Q: What does r2SCAN meta-GGA give for CaTlSbBr6 [#149]?
A: The mean high-frequency relative permittivity is 3.889 and the n_∞ (orientational average) is 1.972.

Task: estimate the r2SCAN meta-GGA result for Cs2PbBrCl2I [#44].
Answer: mean high-frequency relative permittivity 3.229 and n_∞ (orientational average) 1.797